DFT results

Calculations on CaLaS2 (P4/mmm, #123) with DFT-r2SCAN yield an average DOS within approximately ±0.2 eV of the Fermi level of 0.307 states/eV per atom and an average band velocity magnitude at E_F of 7.499 10⁵ m/s.
Calculations on Ni4Zn(100) surface (I4/m, #87) (8.3-Å-thick slab) with optPBE-vdW yield an average DOS within approximately ±0.2 eV of the Fermi level of 1.416 states/eV per atom, a spin polarization around the Fermi energy of -63.50 % and a largest local spin magnetic moment μ_spin of 0.633 μB.
Calculations on Ba2N2F (C2/c, #15) with DFT-r2SCAN yield an average DOS within approximately ±0.2 eV of the Fermi level of 0.369 states/eV per atom.
Calculations on the (11-20) surface of TiNbAlN (P-6m2) (6.0 Å film) with DFT-HSE06 yield an average DOS within approximately ±0.2 eV of the Fermi level of 0.425 states/eV per atom.
With WC, we obtain for Nb2CrRu (P4/mmm, #123) an average DOS within approximately ±0.2 eV of the Fermi level of 0.469 states/eV per atom and an average band velocity magnitude at E_F of 3.668 10⁵ m/s.
With DFT-r2SCAN, we obtain for Pt6Ni5P(001) surface (Immm, #71) (17.2-Å-thick slab) an average DOS within approximately ±0.2 eV of the Fermi level of 0.972 states/eV per atom, a spin polarization around the Fermi energy of -57.76 % and a largest local spin magnetic moment μ_spin of 1.030 μB.
With r2SCAN+SOC, we obtain for Ti3Ru (P4/mmm, #123) an average DOS within approximately ±0.2 eV of the Fermi level of 1.189 states/eV per atom and an average band velocity magnitude at E_F of 2.845 10⁵ m/s.
With r2SCAN+SOC, we obtain for the (101) surface of BaRh2B2 (I4/mmm) (11.0 Å film) an average DOS within approximately ±0.2 eV of the Fermi level of 0.436 states/eV per atom.
With DFT-PBEsol, we obtain for Mn3N(11-20) surface (P-6m2, #187) (3.8-Å-thick slab) (remark: doubtful) an average DOS within approximately ±0.2 eV of the Fermi level of 0.942 states/eV per atom, a spin polarization around the Fermi energy of 29.75 % and a largest local spin magnetic moment μ_spin of 3.453 μB.
With r2SCAN+SOC, we obtain for Ni2Cu7(10-10) surface (P-31m, #162) (3.7-Å-thick slab) an average DOS within approximately ±0.2 eV of the Fermi level of 0.418 states/eV per atom, a largest local spin magnetic moment μ_spin of 0.600 μB and a largest orbital moment magnitude on any atom of 0.038 μB.
Calculations on the (010) surface of V2Ti2O7 (C2/m) (4.3 Å film) with DFT-PBEsol yield an average DOS within approximately ±0.2 eV of the Fermi level of 0.621 states/eV per atom, a spin polarization around the Fermi energy of 99.40 % and a largest local spin magnetic moment μ_spin of 1.373 μB.
Calculations on Ti2Co7(001) surface (Fmmm, #69) (17.4-Å-thick slab) with DFT-r2SCAN (remark: doubtful) yield an average DOS within approximately ±0.2 eV of the Fermi level of 0.928 states/eV per atom, a spin polarization around the Fermi energy of -47.25 % and a largest local spin magnetic moment μ_spin of 1.903 μB.
Calculations on the (10-10) surface of V2Ru (P-3m1) (10.7 Å film) with r2SCAN+D3(BJ) yield an average DOS within approximately ±0.2 eV of the Fermi level of 0.922 states/eV per atom.
With DFT-PBEsol, we obtain for Sc4Co (I4/m) an average DOS within approximately ±0.2 eV of the Fermi level of 1.215 states/eV per atom.
Calculations on MnFe2Ga(110) surface (Fm-3m, #225) (4.0-Å-thick slab) with PBEsol+SOC (remark: not the ground state; doubtful: the run may have ended in a false, metastable or unconverged electronic or spin state) yield an average DOS within approximately ±0.2 eV of the Fermi level of 1.415 states/eV per atom and a largest local spin magnetic moment μ_spin of 1.601 μB.
Calculations on La3Pd2CuIn3(10-10) surface (P-62m, #189) (13.2-Å-thick slab) with SG4 yield an average DOS within approximately ±0.2 eV of the Fermi level of 0.787 states/eV per atom.
With DFT-HSE06, we obtain for RaMnSbF (P4/nmm, #129) (remark: not the ground state) an average DOS within approximately ±0.2 eV of the Fermi level of 0.131 states/eV per atom, a spin polarization around the Fermi energy of -57.73 % and a largest local spin magnetic moment μ_spin of 4.491 μB.
With vdW-DF-C09, we obtain for the (10-11) surface of Rh3Sn4 (R-3m) (3.5 Å film) an average DOS within approximately ±0.2 eV of the Fermi level of 0.779 states/eV per atom.
With DFT-r2SCAN, we obtain for Ti2Rh(001) surface (Cmcm, #63) (8.7-Å-thick slab) an average DOS within approximately ±0.2 eV of the Fermi level of 1.051 states/eV per atom.
With rev-vdW-DF2, we obtain for Pt2Cu (Cmcm) an average DOS within approximately ±0.2 eV of the Fermi level of 1.002 states/eV per atom.
Calculations on Zr2ZnN(100) surface (Cmcm, #63) (6.5-Å-thick slab) with DFT-r2SCAN (remark: doubtful: the cells may differ in a second way, such as a distortion that only some of them made, so their differences needn't come from the stated change) yield an average DOS within approximately ±0.2 eV of the Fermi level of 0.694 states/eV per atom.
With DFT-r2SCAN, we obtain for Sr4Ca3(110) surface (I4/mmm, #139) (9.7-Å-thick slab) an average DOS within approximately ±0.2 eV of the Fermi level of 1.488 states/eV per atom.
Calculations on a (001) film of TaNb11 (about 15 Å thick, with W for the outermost Nb) with HSEsol yield an average DOS within approximately ±0.2 eV of the Fermi level of 1.017 states/eV per atom.
With AM05, we obtain for CaRuAsF (P4/nmm, #129) an average DOS within approximately ±0.2 eV of the Fermi level of 0.242 states/eV per atom.